Simulation summary

crystal, symmetry, case, theory, remark, result
TiNiCu4Al2, Pmmm, "neutral antisite nickel on the titanium sublattice (NiTi), supercell size: 32 atoms", DFT-HSE06, -, N(E) within ~0.4 eV of EF 0.369 states/eV per atom
nickel(IV) fluoride, P-1, "chlorine-on-fluorine substitution (ClF) (3-fold site), 1-in-28 replacement", N12, -, net spin magnetic moment per cell 14 μB; largest local magnetic moment (spin contribution) 1.628 μB
Na2ZnPH, P2_1/m, -, PET-OMat-S (machine-learned potential), -, volume per atom 17.5 Å³ per atom
Ge5Si9C2, Pm, "neutral silicon monovacancy (VSi) (site 8 of 9), supercell size: 32 atoms", DFT-HSE06, -, calculated energy separation between the highest filled and lowest empty states 0.000 eV
MnFe2Ni, P-6m2, "neutral Mn vacancy, 36-atom cell, from the pure elements", SevenNet-l3i5 (machine-learned potential), -, ΔEf 1.37 eV
tetragonal molybdenum digermanide, -, "(100)-oriented surface, 6.6-Å-thick slab", DFT-r2SCAN, -, average nearest-neighbour interatomic distance 2.616 angstrom; film thickness (nucleus to nucleus) 5.014 angstrom; minimum distance between any two atoms 2.577 angstrom
Y3ScO6, R-3, "nickel-on-scandium substitution (NiSc) (site 1 of 2), 1-in-4 replacement", DFT-r2SCAN, -, unit-cell edge length a 9.463 angstrom; c 10.76 angstrom; average bond length at the dopant site (6 nearest neighbors) 2.028 angstrom; relative variation of the volume per atom -1.397 %
CdSn2I6, C2/m, "neutral iodine monovacancy (VI) (next to 2 Cd and 1 Sn), pure-element reservoirs, 27-atom supercell", HSE06+D3(BJ), doubtful: it includes the strain energy of another functional's geometry, ΔEf 3.57 eV
Pb2SSe, I4_1/amd, "(110)-oriented surface, 8.5-Å-thick slab", PET-OMat-S (machine-learned potential), -, surface energy γ 0.23 J/m²
Sc2MnGe2, P4/mbm, "(100)-oriented surface, 6.5-Å-thick slab", DFT-r2SCAN, not the ground state; doubtful, spin polarisation near the Fermi level -10.57 %
YNi2Ge, P6_3/mmc, "(10-10)-oriented surface, 3.5-Å-thick slab", DFT-HSE06, -, N(E) within ~0.2 eV of EF 0.565 states/eV per atom
Zr2Zn3, Fdd2, -, DFT-PBEsol, without LO-TO splitting, highest optical phonon frequency at Γ 253 cm^-1
VWGeSi3, P4mm, "(110)-oriented surface, 11.3-Å-thick slab", DFT-PBEsol, -, work function Φ 4.28 eV
Rh2InSn, -, "(100) film, about 9 Å thick ({110} on the underlying cubic axes), with Ga for the outermost In", DFT-PBEsol, -, N(E) within ~0.2 eV of EF 0.597 states/eV per atom
L12 FePt3, -, "rhodium-on-platinum substitution (RhPt), 1-in-24 replacement", DFT-PBEsol, not the ground state, N(E) within ~0.4 eV of EF 1.095 states/eV per atom; spin polarisation near the Fermi level -37.76 %; net spin magnetic moment per cell 33.53 μB; largest local magnetic moment (spin contribution) 3.244 μB
La2IrPd, P2_1/m, -, PET-MAD-S 1.6 (machine-learned potential), -, B0 74 GPa